DFT results

Ac₂HfP₂N₆ [R3̄m] was studied in r²SCAN, where its mean electron mass equals 0.69 m_e.
Within r²SCAN, La₆Ti₃O₅Se₉ [C2/m] is found to have a nearest neighbours (Ti–O) of 1.78 Å, a nearest neighbours (La–O) of 2.40 Å, a nearest neighbours (Ti–Se) of 2.62 Å and a nearest neighbours (La–Se) of 2.97 Å.
Within r²SCAN, FePdPt [C2/c] is found to have an energy of formation of -0.23 eV/atom.
C₆O₁₀N₁₀F₂ [P2₁/c] was studied in r²SCAN+rVV10, where its energy above hull equals 909 meV/atom, its cohesive energy equals 4.48 eV/atom and its density equals 2.02 g/cm³.
Within r²SCAN+rVV10 shifted to the HSE06 gap, Rb2MgCl4 [I4/mmm] is found to have a refractive index at long wavelengths of 1.62, an electronic permittivity of 2.63, a refractive index at 589 nm of 1.64, a birefringence at long wavelengths of 0.002, a birefringence at 589 nm of 0.002 and a Abbe number of 52.
Ag₃OsI₂F₆ [C2/m] was studied in r²SCAN, where its electrons per atom (filled shells, Ag 4d) equals 9.9, its band centre from the valence band top (filled shells, Ag 4d) equals -2.46 eV, its electrons per atom (filled shells, Os 5d) equals 5.0, its band centre from the valence band top (filled shells, Os 5d) equals -5.26 eV, its electrons per atom (filled shells, I 5p) equals 5.3 and its band centre from the valence band top (filled shells, I 5p) equals -2.23 eV.
Within r²SCAN+U shifted to the HSE06 gap, NaFe₂O₃ [P2₁/m] is found to have a refractive index at long wavelengths of 2.14, an electronic permittivity of 4.57, a refractive index at 589 nm of 2.29, a birefringence at long wavelengths of 0.133, a birefringence at 589 nm of 0.218 and an onset of direct absorption at 1 per μm of 2.56 eV.
Within r²SCAN, W₂P₃ [C2/m] is found to have a mean Bader charge (W) of 0.98 e and a mean Bader charge (P) of -0.65 e.